When a substitutional Mg impurity at the C site (MgC) in 4H-carborundum (4H polytype, quasi-cubic C site, neutral charge state, Mg relaxed off-site into an interstitial–vacancy-like pair, directionally averaged) is calculated with r²SCAN + T-matrix and Boltzmann transport (remark: this method missed its lab check; rough, as it's largely extrapolated to long waves), the κ_lat(300 K) at a defect concentration of 1×10²¹ cm⁻³ is 67.0 W/m·K.

When B on N's site in beta-Si3N4 (space group P63/m) (2c (on the threefold axis) N site, neutral, B relaxed off the site, 1e20 defects/cm³, averaged over directions) is calculated with r²SCAN + T-matrix and Boltzmann transport (remark: this method missed its lab check; this method makes the pure crystal's conductivity far too high), the lattice thermal conductivity κ_L at 300 K in the mass-only approximation for defect scattering is 202 W/m·K and the lattice thermal conductivity at 300 K with defect scattering from force-constant changes only is 131 W/m·K.

We ran PBEsol (partly with r²SCAN force constants) + T-matrix and Boltzmann transport on a substitutional As impurity at the In site (AsIn) in zinc-blende indium(III) phosphide (charge state +2, free-carrier scattering neglected, defect concentration 1 × 10²⁰ cm⁻³) (remark: the same calculation in r2SCAN missed its lab check on dopants that give free carriers) and found that its lattice thermal conductivity κ_L at 300 K in the mass-only approximation for defect scattering is 39.4 W/m·K.

When a Fe interstitial (Fe_i) in diamond (carbon) (charge state +1, 1 unpaired electron, free-carrier scattering neglected, defect concentration 1 × 10²⁰ cm⁻³) is calculated with HSE06 (partly with r²SCAN force constants) + T-matrix and Boltzmann transport (remark: the same calculation in r2SCAN missed its lab check on dopants that give free carriers; leaves out scattering by the defect's spin or reorientation; from a small supercell, whose images affect the defect strongly), the κ_L (300 K, massless defect, IFC perturbation only) is 494 W/m·K.

We ran PBEsol (partly with r²SCAN force constants) + T-matrix and Boltzmann transport on an erbium dopant on an indium site in ZnInGaO₄ (space group R3m) (direction-averaged, ordered cell, neutral charge state, n_def = 1×10^20 cm^-3) (remark: the same calculation in r2SCAN missed its lab check; the real, disordered material conducts heat much less well) and found that its lattice thermal conductivity κ_L at 300 K for a boundary mean free path of 20 nm is 5.13 W/m·K, its lattice thermal conductivity κ_L at 300 K for a boundary mean free path of 100 nm is 8.87 W/m·K and its lattice thermal conductivity κ_L at 300 K for a boundary mean free path of 1000 nm is 14.8 W/m·K.

We ran r²SCAN + T-matrix and Boltzmann transport on a substitutional vanadium impurity at the Mg site in rock-salt magnesia (neutral charge state, spin moment 3 μ_B, defect density 1×10²⁰ cm⁻³) (remark: this method missed its lab check; leaves out scattering by the defect's spin or reorientation) and found that its lattice thermal conductivity κ_L at 300 K in the mass-only approximation for defect scattering is 47.7 W/m·K and its lattice thermal conductivity at 300 K with defect scattering from force-constant changes only is 51.7 W/m·K.

When H on N's site in BN (space group F-43m) (charge -2, H relaxed off the site, like an interstitial beside a vacancy, no free-carrier scattering, 1e20 defects/cm³) is calculated with r²SCAN + T-matrix and Boltzmann transport (remark: this method missed its lab check on dopants that give free carriers; the defect's scattering is probably a little low), the lattice thermal conductivity κ_L at 300 K for a boundary mean free path of 20 nm is 53.0 W/m·K, the lattice thermal conductivity κ_L at 300 K for a boundary mean free path of 100 nm is 121 W/m·K and the lattice thermal conductivity κ_L at 300 K for a boundary mean free path of 1000 nm is 218 W/m·K.

We ran r²SCAN + T-matrix and Boltzmann transport on a substitutional Mo impurity at the Ga site (MoGa) in zinc-blende gallium(III) arsenide (space group F-43m, no. 216) (charge state +1, 2 unpaired electrons, free-carrier scattering neglected) (remark: this method missed its lab check on dopants that give free carriers; the defect's scattering is probably a little low; leaves out scattering by the defect's spin or reorientation) and found that its lattice thermal conductivity κ_L (300 K, 1e17 defects/cm³) is 42.6 W/m·K, its k_L (300 K, defect conc. 1e18 cm⁻³) is 42.4 W/m·K, its phononic thermal conductivity at 300 K with 1 × 10¹⁹ defects per cubic centimetre is 41.0 W/m·K, its κ_latt(300 K) at a defect concentration of 1×10²⁰ cm⁻³ is 32.3 W/m·K and its κ_lat(300 K) at a defect concentration of 1×10²¹ cm⁻³ is 15.5 W/m·K.

When a vacancy on the Al sublattice of w-aluminium nitride (charge state -3, free-carrier scattering neglected, directionally averaged) is calculated with r²SCAN + T-matrix and Boltzmann transport (remark: this method missed its lab check on dopants that give free carriers; the defect's scattering is probably a little low; a lower structure may have been missed; this charge state may not be the stable one), the lattice thermal conductivity κ_L (300 K, 1e17 defects/cm³) is 344 W/m·K, the k_L (300 K, defect conc. 1e18 cm⁻³) is 336 W/m·K, the phononic thermal conductivity at 300 K with 1 × 10¹⁹ defects per cubic centimetre is 280 W/m·K, the κ_latt(300 K) at a defect concentration of 1×10²⁰ cm⁻³ is 139 W/m·K and the κ_lat(300 K) at a defect concentration of 1×10²¹ cm⁻³ is 43.9 W/m·K.

We ran r²SCAN + T-matrix and Boltzmann transport on a substitutional Mn impurity at the Ga site (MnGa) in wurtzite gallium(III) nitride (charge state -1, 5 unpaired electrons, free-carrier scattering neglected, defect concentration 1 × 10²⁰ cm⁻³, directionally averaged) (remark: this method missed its lab check on dopants that give free carriers; the defect's scattering is probably a little low; leaves out scattering by the defect's spin or reorientation) and found that its lattice thermal conductivity κ_L at 300 K for a boundary mean free path of 20 nm is 18.6 W/m·K, its lattice thermal conductivity κ_L at 300 K for a boundary mean free path of 100 nm is 46.6 W/m·K and its lattice thermal conductivity κ_L at 300 K for a boundary mean free path of 1000 nm is 99.8 W/m·K.

We ran PBEsol (partly with r²SCAN force constants) + T-matrix and Boltzmann transport on Zn on In's site in bixbyite In2O3 (space group Ia-3) (C2-symmetric In site, charge -1, no free-carrier scattering) (remark: the same calculation in r2SCAN missed its lab check on dopants that give free carriers; the defect's scattering is probably a little low) and found that its lattice thermal conductivity κ_L (300 K, 1e17 defects/cm³) is 12.8 W/m·K, its k_L (300 K, defect conc. 1e18 cm⁻³) is 12.8 W/m·K, its phononic thermal conductivity at 300 K with 1 × 10¹⁹ defects per cubic centimetre is 12.7 W/m·K, its κ_latt(300 K) at a defect concentration of 1×10²⁰ cm⁻³ is 12.3 W/m·K and its κ_lat(300 K) at a defect concentration of 1×10²¹ cm⁻³ is 9.77 W/m·K.

We ran PBEsol (partly with r²SCAN force constants) + T-matrix and Boltzmann transport on a B interstitial (B_i) in c-elemental silicon (charge state +1, free-carrier scattering neglected) (remark: the same calculation in r2SCAN missed its lab check on dopants that give free carriers; from a small supercell, whose images affect the defect strongly) and found that its lattice thermal conductivity κ_L (300 K, 1e17 defects/cm³) is 131 W/m·K, its k_L (300 K, defect conc. 1e18 cm⁻³) is 130 W/m·K, its phononic thermal conductivity at 300 K with 1 × 10¹⁹ defects per cubic centimetre is 124 W/m·K, its κ_latt(300 K) at a defect concentration of 1×10²⁰ cm⁻³ is 94.8 W/m·K and its κ_lat(300 K) at a defect concentration of 1×10²¹ cm⁻³ is 54.5 W/m·K.

We ran HSE06 (partly with r²SCAN force constants) + T-matrix and Boltzmann transport on a substitutional Se impurity at the O site (SeO) in alpha-aluminium oxide (space group R-3c, no. 167) (uncharged defects at 1E20/cm3, mean over crystal directions) (remark: the same calculation in r2SCAN missed its lab check) and found that its lattice thermal conductivity κ_L at 300 K in the mass-only approximation for defect scattering is 31.0 W/m·K and its lattice thermal conductivity at 300 K with defect scattering from force-constant changes only is 29.6 W/m·K.

We ran r²SCAN + T-matrix and Boltzmann transport on a substitutional Y impurity at the Si site (YSi) in zinc-blende GeSi (space group F-43m, no. 216) (ordered model, q = +1, Y relaxed off-site, without phonon–carrier scattering, n_def = 1×10²⁰ cm⁻³) (remark: this method missed its lab check on dopants that give free carriers; rough, as its electronic state depends on the k-points; the real, disordered material conducts heat much less well; sensitive to a small gap between the defect's levels) and found that its lattice thermal conductivity κ_L at 300 K in the mass-only approximation for defect scattering is 74.9 W/m·K and its lattice thermal conductivity at 300 K with defect scattering from force-constant changes only is 33.4 W/m·K.

We ran HSE06 (partly with r²SCAN force constants) + T-matrix and Boltzmann transport on a substitutional Sb impurity at the P site (SbP) in zinc-blende aluminium phosphide (electrically neutral) (remark: the same calculation in r2SCAN missed its lab check) and found that its lattice thermal conductivity κ_L (300 K, 1e17 defects/cm³) is 105 W/m·K, its k_L (300 K, defect conc. 1e18 cm⁻³) is 101 W/m·K, its phononic thermal conductivity at 300 K with 1 × 10¹⁹ defects per cubic centimetre is 82.2 W/m·K, its κ_latt(300 K) at a defect concentration of 1×10²⁰ cm⁻³ is 45.3 W/m·K and its κ_lat(300 K) at a defect concentration of 1×10²¹ cm⁻³ is 15.4 W/m·K.

When Au on Sn's site in rutile SnO2 (space group P42/mnm) (charge +1, no free-carrier scattering, 1e20 defects/cm³, averaged over directions) is calculated with HSE06 (partly with r²SCAN force constants) + T-matrix and Boltzmann transport (remark: the same calculation in r2SCAN missed its lab check on dopants that give free carriers; the defect's scattering is probably a little low), the lattice thermal conductivity at 300 K with defect scattering from force-constant changes only is 42.1 W/m·K.

When a substitutional Ge impurity at the Ga site (GeGa) in monoclinic gallia (tetrahedral Ga site, +1 charge state, free-carrier scattering neglected, directionally averaged) is calculated with PBEsol (partly with r²SCAN force constants) + T-matrix and Boltzmann transport (remark: the same calculation in r2SCAN missed its lab check on dopants that give free carriers; the defect's scattering is probably a little low), the lattice thermal conductivity κ_L (300 K, 1e17 defects/cm³) is 17.0 W/m·K, the k_L (300 K, defect conc. 1e18 cm⁻³) is 17.0 W/m·K, the phononic thermal conductivity at 300 K with 1 × 10¹⁹ defects per cubic centimetre is 16.9 W/m·K, the κ_latt(300 K) at a defect concentration of 1×10²⁰ cm⁻³ is 16.5 W/m·K and the κ_lat(300 K) at a defect concentration of 1×10²¹ cm⁻³ is 14.0 W/m·K.

When a substitutional O impurity at the P site (OP) in zinc-blende gallium(III) phosphide (charge state +1, free-carrier scattering neglected) is calculated with PBEsol (partly with r²SCAN force constants) + T-matrix and Boltzmann transport (remark: the same calculation in r2SCAN missed its lab check on dopants that give free carriers; the defect's scattering is probably a little low; rough, as an atom is too loosely held to be harmonic), the lattice thermal conductivity κ_L (300 K, 1e17 defects/cm³) is 95.7 W/m·K, the k_L (300 K, defect conc. 1e18 cm⁻³) is 88.7 W/m·K, the phononic thermal conductivity at 300 K with 1 × 10¹⁹ defects per cubic centimetre is 65.0 W/m·K, the κ_latt(300 K) at a defect concentration of 1×10²⁰ cm⁻³ is 29.8 W/m·K and the κ_lat(300 K) at a defect concentration of 1×10²¹ cm⁻³ is 9.67 W/m·K.

We ran PBEsol (partly with r²SCAN force constants) + T-matrix and Boltzmann transport on Sn on Al's site in AlSb (space group F-43m) (charge +1, no free-carrier scattering, 1e20 defects/cm³) (remark: the same calculation in r2SCAN missed its lab check on dopants that give free carriers; the defect's scattering is probably a little low) and found that its lattice thermal conductivity κ_L at 300 K for a boundary mean free path of 20 nm is 4.11 W/m·K, its lattice thermal conductivity κ_L at 300 K for a boundary mean free path of 100 nm is 8.47 W/m·K and its lattice thermal conductivity κ_L at 300 K for a boundary mean free path of 1000 nm is 15.4 W/m·K.

When a substitutional Nb impurity at the Hf site (NbHf) in monoclinic hafnium dioxide (space group P21/c, no. 14) (q = +1, defect density 1×10²⁰ cm⁻³, without phonon-carrier scattering, orientational average) is calculated with HSE06 (partly with r²SCAN force constants) + T-matrix and Boltzmann transport (remark: the same calculation in r2SCAN missed its lab check on dopants that give free carriers; the defect's scattering is probably a little low; the host's anharmonic force constants fit less well than usual), the lattice thermal conductivity at 300 K with defect scattering from force-constant changes only is 12.7 W/m·K.

When a Si interstitial (Si_i) in zinc-blende boron monophosphide (space group F-43m, no. 216) (electrically neutral) is calculated with HSE06 (partly with r²SCAN force constants) + T-matrix and Boltzmann transport (remark: the same calculation in r2SCAN missed its lab check; from a small supercell, whose images affect the defect strongly), the lattice thermal conductivity κ_L (300 K, 1e17 defects/cm³) is 532 W/m·K, the k_L (300 K, defect conc. 1e18 cm⁻³) is 501 W/m·K, the phononic thermal conductivity at 300 K with 1 × 10¹⁹ defects per cubic centimetre is 369 W/m·K, the κ_latt(300 K) at a defect concentration of 1×10²⁰ cm⁻³ is 182 W/m·K and the κ_lat(300 K) at a defect concentration of 1×10²¹ cm⁻³ is 70.0 W/m·K.

When substitutional Cr (CrGe) in alpha-germanium (charge state -1, 3 unpaired electrons, free-carrier scattering neglected) is calculated with PBEsol (partly with r²SCAN force constants) + T-matrix and Boltzmann transport (remark: the same calculation in r2SCAN missed its lab check on dopants that give free carriers; leaves out scattering by the defect's spin or reorientation; from a small supercell, whose images affect the defect strongly; the host's gap nearly or wholly closes in this functional), the lattice thermal conductivity κ_L (300 K, 1e17 defects/cm³) is 49.3 W/m·K, the k_L (300 K, defect conc. 1e18 cm⁻³) is 46.1 W/m·K, the phononic thermal conductivity at 300 K with 1 × 10¹⁹ defects per cubic centimetre is 36.1 W/m·K, the κ_latt(300 K) at a defect concentration of 1×10²⁰ cm⁻³ is 19.7 W/m·K and the κ_lat(300 K) at a defect concentration of 1×10²¹ cm⁻³ is 7.40 W/m·K.